EV93 predicts that NaPt₂Se₃ (space group R-3m) (remark: doubtful) has a mean electronic relative permittivity of 10.32 and a long-wavelength refractive index (mean over directions) of 3.212.